Simulation summary

alpha-RbN3
functional: r2SCANh
static dielectric constant κ: 5

(201)-oriented In3 S2 Se2 surface (No. 12)
functional: DFT (r2SCAN)
surface formation energy: 0.2 J/m^2